Calculated properties

We ran PBEsol+DMFT on TaFeSr$_{2}$O$_{6}$ (P4/mmm, #123) and found that its largest lasting moment of a d shell in the paramagnet is 4.596 μB and its largest instantaneous moment of a d shell is 4.637 μB.